When the TS3 structure on the Al–Sb cleavage pathway of Al(OH)2(H2O)-SbH2 (a molecular model of AlSb) reacting with H3PO4 in water (3 further explicit waters, etchant at 1 mol/L, a path on which the metal first binds the new group; at this point: H transfer) is calculated with ωB97M-V/SMD//B3LYP-D4, the IAO charge on the leaving Sb is -0.15 e.